Simulation summary

r²SCAN+rVV10 gives Gd-doped wurtzite GaN with Gd on 33.3% of cation sites ((0001) film at 0% biaxial strain, one quasi-random Ga32Gd16N48 cell, uniform polarization reversal through the layered hexagonal structure) a ferroelectric polarization P$_s$ along c, half of the total reversal 2P_s of 107.7 μC cm⁻², a mean anion–cation relative displacement of 1.205 Å and a path-averaged effective charge of an anion of -3.00 e. PBEsol predicts that w-AlN with 6.25% O on the anion sublattice and 2.08% compensating vacancies on the cation sublattice ((0001) film at -3% biaxial strain, Al47N45O3 cell, uniform polarization reversal through the layered hexagonal structure) has a ferroelectric polarization P$_s$ along c, half of the total reversal 2P_s of 144.7 μC cm⁻². r²SCAN gives Mg-doped wurtzite BeO with Mg on 41.7% of cation sites (stress-free, one quasi-random Be28Mg20O48 cell, uniform polarization reversal through the layered hexagonal structure) a ferroelectric polarization P$_s$ along c, half of the total reversal 2P_s of 93.5 μC cm⁻².